Computed values

Ga4Bi3SbS8 (R-3m) / DFT (LDA) (remark: doubtful: it includes the strain energy of another functional's geometry) / energy of mixing from GaBiS2 and GaSbS2 in the R-3m structure -0.714 meV/atom